Simulation summary

When an N atom (bonded to 1 P at 1.66 Å and 2 Si at 1.78 to 1.82 Å; bonded to the added P; 1.9 Å into the amorphous Si3N4 from the interface) at a Si dangling bond (backed by three N) with P in place of the Si (charge +1; spin moment 1 μB; 2.0 Å into the amorphous Si3N4 from the interface) in a stack of Si3N4 with an overlayer of SiO2 is calculated with HSE06 hybrid DFT (remark: one small model of the interface), the intrinsic-atomic-orbital (IAO) charge of N (ground state) is -1.03 e.
We ran LAK ΔSCF on r²SCAN geometries on an O atom (of a hydroxyl; neighbours Zn at 2.00 Å (which has 5 O), In at 2.26 Å (6 O), In at 2.33 Å (6 O); H at 0.979 Å; 0.98 Å from the defect) at an O vacancy holding two H (charge +2; as one H on metal and a hydroxyl; the missing O was bonded to 3 In and 1 Ga; nearest metals Ga at 1.8 Å, In at 2.2 Å, In at 2.5 Å, In at 2.8 Å and In at 3.6 Å) in amorphous In-Ga-Zn-O (In:Ga:Zn = 10:1:1) (remark: a learned potential made the glass; includes a lasting rearrangement of the glass; without the cell's charged background, about 0.2 eV higher per unit of positive charge) and found that its core-level O 1s binding-energy shift (relative to its element's mean in the defect-free film) is 1.64 eV.
When the attack of HF2⁻, accompanied by NH4⁺, that cleaves the Zr–O bond of Zr(OH)3-OZr(OH)3 (a molecular model of ZrO2) in water (3 additional explicit water molecules, 1 M preassociated etchant, incoming ligand binds to the metal first) is calculated with ωB97M-V/SMD//B3LYP-D4 (remark: this method missed its lab check; includes the metal's uptake of water; the metal may hold too few waters; forms with a further bridge, which can be much lower, were left out), the Gibbs energy of the product complex relative to the separated reactants (25 °C) is -132.0 kJ/mol.
We ran harmonic transition-state theory on r²SCAN+rVV10//rev-vdW-DF2 on the reaction CH3OH* → CH3* + OH* on Ir(111) precovered with 2.9 CH2CHCH2 per nm² (1.03 nm² cell) (remark: the same calculation in rev-vdW-DF2 missed its lab check on clean surfaces' barriers; the program warned about an electronic state; a lower path, on which other bonds change too, may exist) and found that its log10 of the forward rate constant in s⁻¹ (200 °C) is -7.3, its log10 of the forward rate constant in s⁻¹ (300 °C) is -3.9, its log10 of the forward rate constant in s⁻¹ (400 °C) is -1.4, its log10 of the backward rate constant in s⁻¹ (300 °C, per site at unit coverages) is -6.0 and its log10 of the reaction probability per collision from the gas (300 °C, if the layer doesn't block it) is -14.4.